Computed values

At the PBE level, Na12Au2CuAgO8 (Amm2, orthorhombic) shows a mean Ag–neighbor distance (2 nearest neighbors) of 2.025 Å.